Calculated properties

When cubic GaN(100) grown on tetragonal GeO2(100) is calculated with r²SCAN+rVV10, the interfacial work of separation is 3.12 J m-2, the shortest interatomic distance across the interface is 1.81 angstrom and the interfacial dipole energy is 0.861 eV.